Simulation summary

RuFeP2 (No. 11), (001)-plane biaxial strain: +1%, cell clamped out of plane by PBEsol+DMFT -> calculated band gap 0.00 eV
Lu5SbBi4 (I4/m), on the lattice of Y5SbBi4 by DFT-PBEsol -> D(E) averaged from about 0.2 eV below to about 0.2 eV above EF 0.158 states/eV per atom
MgNbFeAl (No. 216), keeping the MgNbRuAl lattice by PBE0 -> net magnetic moment μ 0.00 Bohr magnetons per atom
SnReF6 (No. 148), keeping the PbReF6 lattice by DFT-PBEsol -> maximum local spin moment 2.340 μ_B